AgMnF5 in Immm, #71; PBE+U; lattice constant a: 3.915 Å; lattice parameter b: 6.643 Å; c-axis lattice parameter: 8.051 Å
RbLuSn2O6 in Amm2, #38, under 1.5 GPa; r²SCAN; average volume per atom: 13.3 Å3/atom